DFT results

Sc5IrPt2 (Pbam)
functional: r²SCAN
wavelength (dip in reflectance): 440 nm
reflectance (dip in reflectance): 40 %

KLi2Au2As2 (R-3m)
functional: r²SCAN
wavelength (dip in reflectance): 450 nm
reflectance (dip in reflectance): 26 %